{"compound": "amorphous In-Ga-Zn oxide (In:Ga:Zn = 2:3:1)", "system": "O atom (bonded to 2 In and 1 Ga; 2.84 Å from the defect) at interstitial H (charge -1; as H on metal; nearest metals In at 1.8 Å, In at 2.1 Å, Ga at 2.9 Å, In at 3.0 Å and Ga at 3.4 Å)", "method": "r2SCAN", "remark": "not checked against measurements; a learned potential made the glass; usually not the lowest form at this charge; without the cell's charged background, about 0.2 eV higher per unit of positive charge; with the core hole its sign may differ", "O 1s binding energy shift in the initial-state approximation, relative to the O mean in the pristine film [eV]": -0.29, "initial-state O 1s core-level binding energy shift relative to the same atom in the defect-free structure [eV]": -0.16}
{"compound": "a-InGaZnO₄ (cooling rate 270 K/ps)", "system": "O atom (bonded to 2 In, 1 Ga and 1 Zn; 2.61 Å from the defect) at an O vacancy (charge +2; the missing O was bonded to 3 In and 1 Ga; nearest metals In at 2.2 Å, In at 2.3 Å, Ga at 2.3 Å, In at 2.7 Å and In at 3.4 Å)", "method": "r2SCAN", "remark": "not checked against measurements; a learned potential made the glass; the structure isn't a minimum in HSE06; without the cell's charged background, about 0.2 eV higher per unit of positive charge; with the core hole its sign may differ", "O 1s binding energy shift in the initial-state approximation, relative to the O mean in the pristine film [eV]": 0.88, "initial-state O 1s core-level binding energy shift relative to the same atom in the defect-free structure [eV]": 0.52}
{"compound": "non-crystalline In–Ga–Zn oxide with [In]:[Ga]:[Zn] = 3:1:2", "system": "O atom (bonded to 2 In and 1 Ga; 2.81 Å from the defect) at an O vacancy (charge 0; the missing O was bonded to 4 In; nearest metals In at 1.7 Å, In at 2.1 Å, In at 2.2 Å, In at 2.4 Å and Ga at 3.4 Å)", "method": "r2SCAN", "remark": "not checked against measurements; a learned potential made the glass; includes a lasting rearrangement of the glass; with the core hole its sign may differ", "O 1s binding energy shift in the initial-state approximation, relative to the O mean in the pristine film [eV]": 0.44, "initial-state O 1s core-level binding energy shift relative to the same atom in the defect-free structure [eV]": -0.01}
{"compound": "Ga₂O₃ in the amorphous phase", "system": "O atom (bonded to 3 Ga; 2.42 Å from the defect) at an O vacancy holding one H (charge +1; as H on metal; the missing O was bonded to 3 Ga; nearest metals Ga at 1.8 Å, Ga at 2.0 Å, Ga at 2.3 Å, Ga at 3.1 Å and Ga at 3.2 Å)", "method": "r2SCAN", "remark": "not checked against measurements; a learned potential made the glass; without the cell's charged background, about 0.2 eV higher per unit of positive charge; with the core hole its sign may differ", "O 1s binding energy shift in the initial-state approximation, relative to the O mean in the pristine film [eV]": 0.29, "initial-state O 1s core-level binding energy shift relative to the same atom in the defect-free structure [eV]": 0.03}
{"compound": "amorphous In-Ga oxide (In:Ga = 1:1)", "system": "O atom (neighbours Ga at 1.86 Å (which has 4 O), Ga at 1.90 Å (4 O), Ga at 1.92 Å (4 O); 2.61 Å from the defect) at an O vacancy (charge 0; the missing O was bonded to 2 In and 1 Ga; nearest metals In at 1.6 Å, In at 1.8 Å, Ga at 2.2 Å, Ga at 3.6 Å and Ga at 3.7 Å)", "method": "r2SCAN", "remark": "not checked against measurements; a learned potential made the glass; with the core hole its sign may differ", "O 1s binding energy shift in the initial-state approximation, relative to the O mean in the pristine film [eV]": 1.01, "initial-state O 1s core-level binding energy shift relative to the same atom in the defect-free structure [eV]": 0.55}
{"compound": "amorphous In-Ga-Zn oxide (In:Ga:Zn = 5:1:3)", "system": "O atom (bonded to 2 In and 1 Zn; 2.60 Å from the defect) at an O vacancy (charge +2; the missing O was bonded to 4 In; nearest metals In at 2.2 Å, In at 2.4 Å, In at 2.4 Å, In at 2.4 Å and Zn at 3.6 Å)", "method": "r2SCAN", "remark": "not checked against measurements; a learned potential made the glass; without the cell's charged background, about 0.2 eV higher per unit of positive charge; with the core hole its sign may differ", "O 1s binding energy shift in the initial-state approximation, relative to the O mean in the pristine film [eV]": -0.51, "initial-state O 1s core-level binding energy shift relative to the same atom in the defect-free structure [eV]": 0.34}
{"compound": "amorphous In-Ga-Zn oxide (In:Ga:Zn = 4:2:3)", "system": "O atom (bonded to 1 Ga and 2 Zn; 2.79 Å from the defect) at interstitial H (charge +1; as a hydroxyl; nearest metals Zn at 2.4 Å, In at 2.5 Å, Zn at 2.6 Å, In at 2.7 Å and Ga at 3.0 Å)", "method": "r2SCAN", "remark": "not checked against measurements; a learned potential made the glass; without the cell's charged background, about 0.2 eV higher per unit of positive charge; with the core hole its sign may differ", "O 1s binding energy shift in the initial-state approximation, relative to the O mean in the pristine film [eV]": -0.16, "initial-state O 1s core-level binding energy shift relative to the same atom in the defect-free structure [eV]": 0.22}
{"compound": "non-crystalline In–Ga–Zn oxide with [In]:[Ga]:[Zn] = 1:4:1", "system": "O atom (bonded to 2 In and 1 Ga; 3.18 Å from the defect) at interstitial H (charge -1; as H on metal; nearest metals Ga at 1.6 Å, Ga at 2.9 Å, Ga at 3.1 Å, In at 3.2 Å and In at 3.2 Å)", "method": "r2SCAN", "remark": "not checked against measurements; a learned potential made the glass; usually not the lowest form at this charge; includes a lasting rearrangement of the glass; without the cell's charged background, about 0.2 eV higher per unit of positive charge; with the core hole its sign may differ", "O 1s binding energy shift in the initial-state approximation, relative to the O mean in the pristine film [eV]": -0.20, "initial-state O 1s core-level binding energy shift relative to the same atom in the defect-free structure [eV]": -0.07}
{"compound": "non-crystalline In–Ga–Zn oxide with [In]:[Ga]:[Zn] = 3:1:1", "system": "O atom (bonded to 1 In and 2 Ga; 2.95 Å from the defect) at an O vacancy (charge 0; the missing O was bonded to 2 In, 1 Ga and 1 Zn; nearest metals In at 1.4 Å, Ga at 1.7 Å, Zn at 2.5 Å, In at 2.5 Å and In at 3.7 Å)", "method": "r2SCAN", "remark": "not checked against measurements; a learned potential made the glass; with the core hole its sign may differ", "O 1s binding energy shift in the initial-state approximation, relative to the O mean in the pristine film [eV]": 0.16, "initial-state O 1s core-level binding energy shift relative to the same atom in the defect-free structure [eV]": -0.02}
{"compound": "non-crystalline In–Ga–Zn oxide with [In]:[Ga]:[Zn] = 1:1:4", "system": "O atom (bonded to 1 In, 1 Ga and 1 Zn; to 1 In, 1 Ga and 2 Zn without the defect; 2.87 Å from the defect) at an O vacancy holding two H (charge +2; as one H on metal and a hydroxyl; the missing O was bonded to 1 In and 3 Zn; nearest metals Zn at 1.9 Å, Zn at 2.0 Å, Zn at 2.4 Å, In at 2.6 Å and Ga at 3.1 Å)", "method": "r2SCAN", "remark": "not checked against measurements; a learned potential made the glass; without the cell's charged background, about 0.2 eV higher per unit of positive charge; with the core hole its sign may differ", "O 1s binding energy shift in the initial-state approximation, relative to the O mean in the pristine film [eV]": -0.13, "initial-state O 1s core-level binding energy shift relative to the same atom in the defect-free structure [eV]": -0.36}
{"compound": "non-crystalline In–Ga–Zn oxide with [In]:[Ga]:[Zn] = 2:2:1", "system": "O atom (bonded to 2 In and 1 Ga; 3.63 Å from the defect) at interstitial H (charge +1; as a hydroxyl; nearest metals Ga at 2.3 Å, Zn at 2.5 Å, Zn at 2.9 Å, In at 3.0 Å and In at 3.1 Å)", "method": "r2SCAN", "remark": "not checked against measurements; a learned potential made the glass; without the cell's charged background, about 0.2 eV higher per unit of positive charge; with the core hole its sign may differ", "O 1s binding energy shift in the initial-state approximation, relative to the O mean in the pristine film [eV]": 0.04, "initial-state O 1s core-level binding energy shift relative to the same atom in the defect-free structure [eV]": 0.00}
{"compound": "non-crystalline In–Ga–Zn oxide with [In]:[Ga]:[Zn] = 2:1:3", "system": "O atom (bonded to 2 In and 2 Ga; 3.50 Å from the defect) at an O vacancy (charge 0; the missing O was bonded to 2 In, 1 Ga and 1 Zn; nearest metals In at 1.9 Å, In at 2.2 Å, Ga at 2.4 Å, Zn at 3.0 Å and Zn at 3.4 Å)", "method": "r2SCAN", "remark": "not checked against measurements; a learned potential made the glass; includes a lasting rearrangement of the glass; with the core hole its sign may differ", "O 1s binding energy shift in the initial-state approximation, relative to the O mean in the pristine film [eV]": -0.22, "initial-state O 1s core-level binding energy shift relative to the same atom in the defect-free structure [eV]": -0.01}
{"compound": "amorphous In-Zn oxide (In:Zn = 2:1)", "system": "O atom (bonded to 4 In; 2.40 Å from the defect) at an O vacancy holding two H (charge 0; as two H on metals; the missing O was bonded to 4 In; nearest metals In at 2.1 Å, In at 2.2 Å, In at 2.7 Å, In at 3.0 Å and In at 3.5 Å)", "method": "r2SCAN", "remark": "not checked against measurements; a learned potential made the glass; the structure isn't a minimum in HSE06; with the core hole its sign may differ", "O 1s binding energy shift in the initial-state approximation, relative to the O mean in the pristine film [eV]": 0.27, "initial-state O 1s core-level binding energy shift relative to the same atom in the defect-free structure [eV]": -0.39}
{"compound": "non-crystalline In–Ga–Zn oxide with [In]:[Ga]:[Zn] = 1:3:2", "system": "O atom (bonded to 2 In and 1 Ga; 3.17 Å from the defect) at interstitial H (charge -1; as a hydroxyl; nearest metals Zn at 2.4 Å, Zn at 2.5 Å, Zn at 2.8 Å, In at 2.9 Å and Ga at 2.9 Å)", "method": "r2SCAN", "remark": "not checked against measurements; a learned potential made the glass; metals trap two of the electrons, and in HSE06 such forms are almost never as stable as charge +1; without the cell's charged background, about 0.2 eV higher per unit of positive charge; with the core hole its sign may differ", "O 1s binding energy shift in the initial-state approximation, relative to the O mean in the pristine film [eV]": -0.50, "initial-state O 1s core-level binding energy shift relative to the same atom in the defect-free structure [eV]": -0.14}
{"compound": "non-crystalline In–Ga–Zn oxide with [In]:[Ga]:[Zn] = 2:1:1", "system": "O atom (bonded to 1 In and 2 Ga; 2.87 Å from the defect) at an O vacancy (charge 0; the missing O was bonded to 1 In, 1 Ga and 1 Zn; nearest metals Ga at 1.5 Å, In at 1.7 Å, Zn at 2.0 Å, Ga at 3.1 Å and Zn at 3.5 Å)", "method": "r2SCAN", "remark": "not checked against measurements; a learned potential made the glass; with the core hole its sign may differ", "O 1s binding energy shift in the initial-state approximation, relative to the O mean in the pristine film [eV]": 0.33, "initial-state O 1s core-level binding energy shift relative to the same atom in the defect-free structure [eV]": -0.03}
{"compound": "a-GaZnO (Ga:Zn = 1:1)", "system": "O atom (bonded to 1 Ga and 3 Zn; 3.13 Å from the defect) at interstitial H (charge +1; as a hydroxyl; nearest metals Ga at 2.4 Å, Ga at 2.5 Å, Ga at 2.5 Å, Zn at 2.6 Å and Zn at 2.7 Å)", "method": "r2SCAN", "remark": "not checked against measurements; a learned potential made the glass; without the cell's charged background, about 0.2 eV higher per unit of positive charge; with the core hole its sign may differ", "O 1s binding energy shift in the initial-state approximation, relative to the O mean in the pristine film [eV]": 0.14, "initial-state O 1s core-level binding energy shift relative to the same atom in the defect-free structure [eV]": 0.05}